Task: estimate the r²SCAN result for La4O5 (space group P-3m1).
Answer: density 6.00 g/cm³, energy above competing phases 33 meV/atom and cohesive energy 6.70 eV/atom

Task: estimate the r2SCAN+U result for Cr2VO5 (space group P2/c).
Answer: density 4.86 g/cm³ and energy above competing phases 23 meV/atom

Q: What does r2SCAN+rVV10 give for WNi3P4 (space group P-6m2)?
A: The density is 7.77 g/cm³, the energy above competing phases is 220 meV/atom, the cohesive energy is 4.95 eV/atom and the states at Fermi level is 0.50 per eV per atom.

Task: estimate the r2SCAN+rVV10 result for Bi2PtO5 (space group P1) (spin polarization neglected).
Answer: density 10.26 g/cm³ and cohesive energy 4.29 eV/atom

Task: estimate the r2SCAN+rVV10 result for RhVS4 (space group P-3m1).
Answer: density 3.91 g/cm³, energy above competing phases 198 meV/atom, cohesive energy 4.48 eV/atom and states at Fermi level 0.56 per eV per atom

Q: What does r2SCAN+rVV10 give for CuHfTaTe5 (space group P21/m)?
A: The density is 8.39 g/cm³, the energy above competing phases is 108 meV/atom, the cohesive energy is 4.43 eV/atom and the states at Fermi level is 0.35 per eV per atom.

Q: What does r²SCAN give for CuGaO3 (space group C2/m)?
A: The density is 5.61 g/cm³, the energy above competing phases is 107 meV/atom and the cohesive energy is 4.30 eV/atom.

Q: What does r²SCAN give for CuFe5N4 (space group P-4m2)?
A: The density is 5.96 g/cm³, the energy above competing phases is 56 meV/atom, the cohesive energy is 4.70 eV/atom and the states at Fermi level is 0.29 per eV per atom.